DFT results

HZO (Pc), Si on the Hf site paired with Si on the Hf site, polar orthorhombic phase, Hf and Zr in alternate (001) planes, charge -1, spin 1/2, about C1 symmetry, nucleus: Hf with 7 O at 2.10 to 2.24 Å, 3.68 Å from the atom with the most spin / HSE (remark: this charge is never the stable one) / spin density integrated over the atom's Voronoi cell: 0.007 electrons / d-orbital spin population in the atom's PAW sphere: 0.006 electrons
α-quartz silica (P3221), Ge on the Si site paired with Cu in an interstitial position, charge 0, spin 1/2, about C1 symmetry, nucleus: Si with 4 O at 1.61 to 1.62 Å, 2.78 Å from the atom with the most spin / r2SCAN on HSE06 geometries (remark: this charge is never the stable one) / spin density integrated over the atom's Voronoi cell: 0.005 electrons
monoclinic gallium oxide, Mo on the Ga site, charge +2, spin 1/2, on the Ga site with 6 O at a mean 2.00 Å, about Cs symmetry, nucleus: Mo with 6 O at 1.90 to 2.09 Å, part of the defect and with the most spin / DD-PBE0 on HSE06 geometries / spin density integrated over the atom's Voronoi cell: 0.818 electrons
zircon-type hafnium silicate, Si on the Hf site paired with Si on the Hf site, charge +3, spin 3/2, about C1 symmetry, nucleus: Hf with 8 O at 2.04 to 2.33 Å, 4.05 Å from the atom with the most spin / HSE / spin density integrated over the atom's Voronoi cell: -0.019 electrons / s-projected spin magnetization within the atom's PAW sphere: -0.001 electrons / PAW-sphere p spin population of the atom: -0.001 electrons / d-orbital spin population in the atom's PAW sphere: -0.018 electrons
hexagonal La2O3 (P-3m1), Y on La's site next to Y on La's site, charge -1, spin 1/2, about C1 symmetry, nucleus: La with 7 O at 2.36 to 2.89 Å, 3.73 Å from the atom with the most spin / DD-PBE0 on HSE06 geometries (remark: the defect's images may have set the spin's place) / spin density integrated over the atom's Voronoi cell: 0.064 electrons
zincblende gallium phosphide (F-43m), vacant P site paired with H in an interstitial position, charge +1, spin 1/2, about Cs symmetry, nucleus: Ga with 3 P at 2.34 to 2.37 Å, with the most spin / PBEsol on HSE06 geometries (remark: this charge is never the stable one) / spin density integrated over the atom's Voronoi cell: 0.258 electrons
monoclinic ZrO2 (P21/c), C on O's site next to Nb on Zr's site, charge 0, spin 1/2, on the O site with 4 Zr at a mean 2.21 Å, about C1 symmetry, nucleus: Nb with 6 O at 1.94 to 2.33 Å and 1 C at 2.01 Å, part of the defect, 2.01 Å from the atom with the most spin / DD-PBE0 on HSE06 geometries (remark: this charge is never the stable one) / spin density integrated over the atom's Voronoi cell: -0.013 electrons
corundum (alumina), Rh on the Al site, charge -1, spin 1/2, about C1 symmetry, nucleus: Rh with 6 O at 2.03 to 2.21 Å, part of the defect and with the most spin / HSE / spin density integrated over the atom's Voronoi cell: 0.771 electrons / s-projected spin magnetization within the atom's PAW sphere: 0.003 electrons / PAW-sphere p spin population of the atom: -0.001 electrons / d-orbital spin population in the atom's PAW sphere: 0.768 electrons
wurtzite aluminum nitride (P63mc), Tc on the Al site, charge -2, spin 2, about Cs symmetry, nucleus: Al with 4 N at 1.87 to 1.90 Å, 5.09 Å from the atom with the most spin, mean of 2 alike / DD-PBE0 on HSE06 geometries / spin density integrated over the atom's Voronoi cell: 0.006 electrons
monoclinic hafnium oxide, Sn on the Hf site paired with W on the Hf site, charge -2, spin 1, about C1 symmetry, nucleus: O with 1 W at 1.99 Å, 1 Hf at 2.04 Å and 1 Sn at 2.28 Å, 1.99 Å from the atom with the most spin / r2SCAN on HSE06 geometries / spin density integrated over the atom's Voronoi cell: 0.066 electrons
3C-silicon carbide, Si self-interstitial, 3C polytype, charge +2, spin 1, about C3v symmetry, nucleus: Si with 4 C at 1.83 Å and 6 Si at 2.38 to 2.40 Å, part of the defect and with the most spin / DD-PBE0 on HSE06 geometries (remark: the ground state is unsure; the cell is far too small for this state) / spin density integrated over the atom's Voronoi cell: 0.057 electrons
rutile titanium dioxide (P42/mnm), Tc on the Ti site, charge +1, spin 1, about C2 symmetry, nucleus: Ti with 6 O at 1.91 to 2.07 Å, 3.63 Å from the atom with the most spin, mean of 2 alike / DD-PBE0 on HSE06 geometries / spin density integrated over the atom's Voronoi cell: 0.013 electrons
β-Si3N4 (P63/m), Ag on Si's site, charge -1, spin 1, about Cs symmetry, nucleus: Si with 4 N at 1.67 to 1.74 Å, 3.2 Å from the atom with the most spin / r2SCAN on HSE06 geometries / spin density integrated over the atom's Voronoi cell: 0.002 electrons
diamond cubic Si (Fd-3m), interstitial Co, charge 0, spin 1/2, about D3d symmetry, nucleus: Si with 4 Si at 2.36 to 2.37 Å, 3.52 Å from the atom with the most spin, mean of 2 alike / PBEsol on HSE06 geometries (remark: not HSE06's ground state; another electronic state than HSE06's; not a gapped ground state in this method) / spin density integrated over the atom's Voronoi cell: -0.001 electrons
cassiterite (tin dioxide), Al on the Sn site paired with In on the Sn site, charge -1, spin 1/2, about Cs symmetry, nucleus: Sn with 6 O at 2.05 to 2.07 Å, 4.83 Å from the atom with the most spin / PBEsol on HSE06 geometries / spin density integrated over the atom's Voronoi cell: -0.001 electrons
diamond-cubic Ge (Fd-3m), N on Ge's site next to a vacancy of Ge, at the measured lattice, charge 0, spin 1/2, about Cs symmetry, nucleus: Ge with 4 Ge at 2.44 to 2.47 Å, 4.17 Å from the atom with the most spin, mean of 2 alike / r2SCAN on HSE06 geometries (remark: probably depends on the cell's size; sensitive to the k-mesh) / spin density integrated over the atom's Voronoi cell: 0.037 electrons